Simulation summary

tetragonal AlRu$_2$Ti (space group P4/mmm, no. 123), neutral Ru vacancy, 32-atom simulation cell by PBEsol → mean outward shift of the defect site's first shell of neighbours -0.025 Å, largest shift of a host atom 0.039 Å